Computed values

At the r²SCAN+rVV10 level, the reaction Ru(tmm)(CO)3 → Ru(tmm)(CO)2* + CO (Ru(tmm)(CO)3 = tricarbonyl(trimethylenemethane)ruthenium) at a full inhibitor layer of butyltrihydroxysilane (bound by Si(nBu)(OH)3 + H* → SiC4H11O2* + H2O; 2.8 per nm²), less one molecule per cell, on amorphous SiO₂ with 4.1 OH/nm² (cell footprint 1.45 nm²) (remark: one patch of a glass that a learned potential made; the slab has a lower form) shows a d(Ru–O) of the reacting pair at the TS of 2.83 Å and a d(Ru–C) of the reacting pair at the TS of 3.11 Å. According to r²SCAN+rVV10, the reaction Ru(tmm)(CO)3 → Ru(tmm)(CO)2* + CO (Ru(tmm)(CO)3 = tricarbonyl(trimethylenemethane)ruthenium) at a full inhibitor layer of 3-hexyne (bound by hexyne + H* → C6H11*; 2.7 per nm²), less one molecule per cell, on amorphous TiO₂ with 4.1 OH/nm² (cell footprint 1.46 nm²) (remark: an unconfirmed saddle; one patch of a glass that a learned potential made) has a d(Ru–O) of the reacting pair at the TS of 2.58 Å and a d(Ru–C) of the reacting pair at the TS of 2.67 Å. According to r²SCAN+rVV10, the reaction Ru(tmm)(CO)3 → Ru(tmm)(CO)2* + CO (Ru(tmm)(CO)3 = tricarbonyl(trimethylenemethane)ruthenium) at a full inhibitor layer of bis(dimethylamino)dimethylsilane (bound by SiMe2(NMe2)2 + H* → SiC4H12N* + C2H7N; 3.1 per nm²), less one molecule per cell, on amorphous Ta₂O₅ with 4.7 OH/nm² (cell footprint 1.27 nm²) (remark: one patch of a glass that a learned potential made; other bonds change too; the slab has a lower form) has a d(Ru–O) of the reacting pair at the TS of 2.91 Å and a d(Ru–C) of the reacting pair at the TS of 2.89 Å. At the r²SCAN+rVV10 level, the reaction [C4H10O3P]* + Ru(tmm)(CO)3 → [C4H10O3P]Ru(tmm)(CO)2* + CO (Ru(tmm)(CO)3 = tricarbonyl(trimethylenemethane)ruthenium) at a full inhibitor layer of butylphosphonic acid (bound by BuPO3H2 + OH* → PC4H10O3* + H2O; 1.4 per nm²), less one molecule per cell, on amorphous WO3 with 4.1 OH per nm² (a model of tungsten's native oxide) (1.46 nm² cell) (remark: an unconfirmed saddle; one patch of a glass that a learned potential made) shows a d(Ru–O) of the reacting pair at the TS of 2.69 Å and a d(Ru–C) of the reacting pair at the TS of 2.69 Å. According to r²SCAN+rVV10, the reaction [C2F3O2]* + Ru(tmm)(CO)3 → [C2F3O2]Ru(tmm)(CO)2* + CO (Ru(tmm)(CO)3 = tricarbonyl(trimethylenemethane)ruthenium) at a full inhibitor layer of CF3COOH (bound by CF3COOH + NH2* → C2O2F3* + NH3; 3.4 per nm²) on a-Si₃N₄ with 4.3 NH₂/nm² and 4.3 NH/nm² (cell footprint 1.16 nm²) (remark: an unconfirmed saddle; one patch of a glass that a learned potential made; the slab has a lower form) has a d(Ru–O) of the reacting pair at the TS of 2.82 Å and a d(Ru–C) of the reacting pair at the TS of 2.95 Å. At the r²SCAN+rVV10 level, the reaction RuO4 → RuO3* + O* at a full inhibitor layer of 3-hexyne (bound by hexyne → C6H9* + ½ H2; 2.7 per nm²), less one molecule per cell, on bare Cu(111) (1.48 nm² cell) shows a d(Ru–O) of the reacting pair at the TS of 2.55 Å, a d(Ru–Cu) of the reacting pair at the TS of 2.59 Å and a d(O–Cu) of the reacting pair at the TS of 1.88 Å. According to r²SCAN+rVV10, the reaction [C5H7O2]* + Ru(tmm)(CO)3 → [C5H7O2]Ru(tmm)(CO)2* + CO (Ru(tmm)(CO)3 = tricarbonyl(trimethylenemethane)ruthenium) at a full inhibitor layer of acetylacetone (enol) (bound by Hacac + OH* → C5H7O2* + H2O; 3.3 per nm²) on amorphous HfO₂ with 6.7 OH/nm² (cell footprint 1.19 nm²) (remark: one patch of a glass that a learned potential made) has a d(Ru–O) of the reacting pair at the TS of 2.77 Å and a d(Ru–C) of the reacting pair at the TS of 2.93 Å. At the r²SCAN+rVV10 level, the reaction Ru(tmm)(CO)3 → Ru(tmm)(CO)2* + CO (Ru(tmm)(CO)3 = tricarbonyl(trimethylenemethane)ruthenium) at a full inhibitor layer of 3-hexyne (bound by hexyne + H* → C6H11*; 2.7 per nm²), less one molecule per cell, on amorphous MoO3 with 4.1 OH per nm² (a model of molybdenum's native oxide) (1.46 nm² cell) (remark: an unconfirmed saddle; one patch of a glass that a learned potential made) shows a d(Ru–O) of the reacting pair at the TS of 2.80 Å and a d(Ru–C) of the reacting pair at the TS of 2.88 Å. According to r²SCAN+rVV10, the reaction [C2H3O2]* + Ru(tmm)(CO)3 → [C2H3O2]Ru(tmm)(CO)2* + CO (Ru(tmm)(CO)3 = tricarbonyl(trimethylenemethane)ruthenium) at a full inhibitor layer of acetic acid (bound by AcOH + OH* → C2H3O2* + H2O; 3.8 per nm²), less one molecule per cell, on non-crystalline RuO₂ skin on Ru(0001) carrying 3.8 OH groups per nm² (native oxide of ruthenium, modelled) (cell footprint 1.57 nm²) (remark: an unconfirmed saddle; one patch of a glass that a learned potential made; the reference layer relaxed to a lower form) has a d(Ru–O) of the reacting pair at the TS of 2.76 Å and a d(Ru–C) of the reacting pair at the TS of 2.76 Å. At the r²SCAN+rVV10 level, the reaction [C2H3O2]* + Ru(tmm)(CO)3 → [C2H3O2]Ru(tmm)(CO)2* + CO (Ru(tmm)(CO)3 = tricarbonyl(trimethylenemethane)ruthenium) at a full inhibitor layer of acetic acid (bound by AcOH + OH* → C2H3O2* + H2O; 5.4 per nm²), less one molecule per cell, on amorphous Al2O3 with 7.2 OH per nm² (1.11 nm² cell) (remark: an unconfirmed saddle; one patch of a glass that a learned potential made; the reference layer relaxed to a lower form; the slab has a lower form) shows a d(Ru–O) of the reacting pair at the TS of 2.67 Å and a d(Ru–C) of the reacting pair at the TS of 2.75 Å. At the r²SCAN+rVV10 level, the reaction RuO4 → RuO3* + O* at a full inhibitor layer of pyridine (bound by pyridine → C5H4N* + ½ H2; 4.5 per nm²), less one molecule per cell, on pristine TiN(100) (cell footprint 1.78 nm²) (remark: its electronic state is in doubt) shows a d(Ru–O) of the reacting pair at the TS of 2.32 Å, a d(Ru–Ti) of the reacting pair at the TS of 2.49 Å and a d(O–Ti) of the reacting pair at the TS of 2.45 Å. According to r²SCAN+rVV10, the reaction RuO4 → RuO3* + O* at a full inhibitor layer of pyridine (bound by pyridine → pyridine*; 2.5 per nm²) on bare ruthenium(0001) (cell footprint 1.57 nm²) (remark: an unconfirmed saddle; other bonds change too) has a smaller reactive Ru-O separation at the transition state of 2.32 Å, a larger reactive Ru-O separation at the transition state of 2.35 Å and a reacting Ru···Ru separation at the saddle point of 3.01 Å. According to r²SCAN+rVV10, the reaction Ru(tmm)(CO)3 → Ru(tmm)(CO)2* + CO (Ru(tmm)(CO)3 = tricarbonyl(trimethylenemethane)ruthenium) at a full inhibitor layer of aniline (bound by aniline + OH* → C6H6N* + H2O; 2.3 per nm²), less one molecule per cell, on monoclinic ZrO₂(1̄11), hydroxylated (4.5 bridging OH per nm²) (cell footprint 1.33 nm²) (remark: an unconfirmed saddle) has a d(Ru–O) of the reacting pair at the TS of 2.80 Å and a d(Ru–C) of the reacting pair at the TS of 2.76 Å.